When Al$_{5}$FeRu$_{4}$ (space group P4/mmm) is calculated with GGA-PBEsol, the volume is 12.9 Å³/atom.

We ran r²SCAN on AgTaHf (space group P4/nmm) and found that its lattice constant a is 3.410 Å and its lattice constant c is 9.711 Å.

We ran GGA-PBEsol on NaO$_{3}$Cl (110) (space group P2$_{1}$3) (9.3 Å thick film) and found that its surface energy is 0.26 J/m2.

When Fe$_{4}$MoTa (space group P$\bar{3}$m1) is calculated with GGA-PBEsol (remark: doubtful), the elastic constant C13 is 157.6 GPa, the elastic constant C33 is 401.8 GPa, the elastic constant C44 is 113.2 GPa, the largest spin moment on one atom is 1.042 μB, the Poisson's ratio (Hill average) is 0.282 and the longitudinal speed of sound in a polycrystal is 6.054 km/s.

When neutral nitrogen in an interstitial position (N$_{\mathrm{i}}$) in Ni$_{3}$PtCa$_{2}$ (space group R$\bar{3}$m) (vs. pure elements, 24 atoms/cell) is calculated with PET-OMat-S (machine-learned potential), the formation energy is -0.31 eV.

When La2Au6Al (space group P-3m1) is calculated with HSE12, the calculated band gap is 0.00 eV.

When Se substituting for Br in WCl3Br (space group C2/m) (1 in 6) is calculated with HISS, the calculated gap between filled and empty levels is 1.218 eV and the largest spin moment on one atom is 0.780 μB.

When a (010) slab of dysprosium orthotantalate (DyTaO$_{4}$) (space group P2/c) (5.4 Å thick film) is calculated with GGA-PBEsol (remark: not the ground state), the mean distance to the nearest neighbour is 1.939 Å, the distance between the film's outermost nuclei is 4.512 Å and the shortest distance between two atoms is 1.832 Å.

We ran HSE on HfTiW2O8 (space group Cm) (remark: doubtful: it includes the strain energy of another functional's geometry) and found that its energy of mixing from HfWO4 and TiWO4 in the C2/m structure is 11.29 meV/atom.

We ran r²SCAN on CuPt$_{6}$Co$_{4}$Fe (space group Pmm2) and found that its calculated band gap is 0.00 eV.

When a neutral He interstitial in RbSnCl2I (space group P-1) (30-atom cell) is calculated with TM, the calculated widest gap near the Fermi level is 2.141 eV and the calculated gap between filled and empty levels is 2.141 eV.

We ran PET-OMat-S (machine-learned potential) on Ni$_{3}$PtCo (11$\bar{2}$0) (space group R3m) (7.7 Å thick film) and found that its surface energy is 2.25 J/m2.

We ran HSE on double perovskite OsScCa$_{2}$O$_{6}$ (remark: not the ground state) and found that its lattice constant a is 5.448 Å, its lattice constant b is 5.604 Å, its lattice constant c is 9.493 Å, its density is 5.744 g/cm³, its mean distance to the nearest neighbour is 2.044 Å and its β of the conventional cell is 124.9 °.

When tantalum incorporated on the vanadium sublattice (Ta$_{\mathrm{V}}$) in VRb$_{2}$As$_{2}$ (space group Ibam) (1/6 substitution) is calculated with HISS, the net spin moment of the cell is 6 μB.

We ran HSE on GeGa$_{2}$Te$_{4}$ (space group I$\bar{4}$) and found that its volume is 34.1 Å³/atom.

When antimony incorporated on the magnesium sublattice (Sb$_{\mathrm{Mg}}$) in Hg$_{2}$Cd$_{2}$MgS$_{5}$ (space group I$\bar{4}$m2) (1/5 substitution) is calculated with HSE, the calculated widest gap near the Fermi level is 1.231 eV and the calculated gap between filled and empty levels is 0.000 eV.